DFT results

With r²SCAN+rVV10, we obtain for chalcopyrite-type ZnGeP₂ a formation enthalpy of -0.28 eV atom⁻¹. In experiments on ZnGeP2 (I-42d), the formation enthalpy is -96.7 kJ/mol.
Calculations on Li₃Ta₈Ir₈Ga₃Sn₅ [R3m] with r2SCAN meta-GGA yield a formation enthalpy of -0.62 eV atom⁻¹.
Calculations on Bi₄Si₃O₁₂ [I4̄3d] with r²SCAN+rVV10 yield a formation enthalpy of -2.23 eV atom⁻¹.
Calculations on Cs₂PtBr₂Cl₄ [I4/mmm] with HSEsol yield a formation enthalpy of -1.35 eV atom⁻¹.
With r²SCAN+U, we obtain for Ce₁₅Cu₂O₃₂ [I4/mmm] a formation enthalpy of -3.54 eV atom⁻¹.
Calculations on NaLi₃Ti₄B₁₂ [R3̄m] with r2SCAN meta-GGA yield a formation enthalpy of -0.73 eV atom⁻¹.
Calculations on Na2ZnF4 [Fd-3m] with r2SCAN meta-GGA yield a formation enthalpy of -2.79 eV atom⁻¹.
Calculations on Mn₂As₂O₇ [P2₁/c] with r2SCAN meta-GGA yield a formation enthalpy of -1.61 eV atom⁻¹.
Calculations on Ni₅Si₄ [P2₁/m] with r2SCAN meta-GGA yield a formation enthalpy of -0.42 eV atom⁻¹.
With r2SCAN meta-GGA, we obtain for KAlO2 [R-3m] a formation enthalpy of -2.60 eV atom⁻¹. As measured, KAlO2 (Pbca) has a formation enthalpy of -1141 kJ/mol (298 K).
With r²SCAN+rVV10, we obtain for LiCdAlF₆ [P6̄c2] a formation enthalpy of -3.29 eV atom⁻¹.
With r2SCAN meta-GGA, we obtain for NiIr₃Si₃As [R3] (spin-paired calculation) a formation enthalpy of -0.28 eV atom⁻¹.
With r2SCAN meta-GGA, we obtain for MgZn2As2 [P-3m1] a formation enthalpy of -0.43 eV atom⁻¹.
Calculations on Ti2AgC [P-3m1] with GGA-PBEsol yield a formation enthalpy of -0.53 eV atom⁻¹.
Calculations on Ag2Cd2InV3O12 [Cc] with r2SCAN meta-GGA yield a formation enthalpy of -1.91 eV atom⁻¹.
With r2SCAN meta-GGA, we obtain for Cu₃Al [I4/mmm] (spin-paired calculation) a formation enthalpy of -0.20 eV atom⁻¹. As measured, Cu3Al (phase not stated) has a formation enthalpy of -16.8 kcal/mol (298 K).